r2SCAN meta-GGA predicts that the (110) surface plane of In1 Mg1 Sc3 (Cmcm) (thickness t = 9.1 Å) has a surface energy per unit area of 1.35 J m-2. r2SCAN meta-GGA predicts that Zr substituting for Fe (ZrFe) (4-fold site) in ferrosoferric oxide (Fe3O4) (Fd-3m) (4.17% Zr doping) (remark: doubtful) has a D(E) averaged from about 0.4 eV below to about 0.4 eV above EF of 0.496 states/eV per atom, an electron spin polarization in an energy window around EF of -99.97 %, a net μ_spin per cell of 106 Bohr magnetons and a largest local magnetic moment (spin contribution) of 3.938 Bohr magnetons.